DFT results

r2SCAN+rVV10 predicts that the reaction SiMe3(NMe2) → SiMe3* + NMe2* (dissociative adsorption) on bare Si(100), with buckled dimers (p(2×2)) (1.18 nm² cell) has a Si-Si bond length of the newly formed bond in the product of 2.36 Å and a d(N-Si) of the new bond, product of 1.73 Å.